First-principles data

bond scission in AlH(CH3)2* to give AlH(CH3)* and CH3* on Al-terminated RuAl(100) with a pre-existing F adlayer of 13.0 atoms per nm², 1.07 nm² cell | harmonic transition-state theory on r2SCAN+rVV10//rev-vdW-DF2 (remark: the same calculation in rev-vdW-DF2 missed its lab check on clean surfaces' barriers; a bond is so stretched that an adsorbate may be little more than its pieces; the layer rearranges into a higher form than its reference, and a lower one may exist; the surface itself rearranges; the barrier may be too high, as the path starts above the reactants' lowest state; the saddle has no imaginary mode on a rigid slab; the saddle is mainly another motion than the bond's breaking) | log₁₀(k_−1/s⁻¹), reverse step, per site with θ = 1 for each reacting adsorbate, T = 300 °C -17.4
Co (P63/mmc), free-standing 1.19 nm thick (0001) film, 6 atomic layers, with 9.6 N atoms/nm² adsorbed in an ordered layer on the top face, 300 K, current along [1-100] | RPBE on rescaled PBEsol geometries (remark: not checked against measurements) | conductance per unit width in the ballistic limit 14.6 G₀/nm | conductance per unit cross-section in the ballistic limit 0.927 ×10¹⁵ S/m² | bulk-normalized ballistic conductance per area 0.895 | CRTA conductivity divided by the bulk value at identical τ 0.645 | majority-spin ballistic conductance fraction G_maj/(G_maj + G_min) 44 %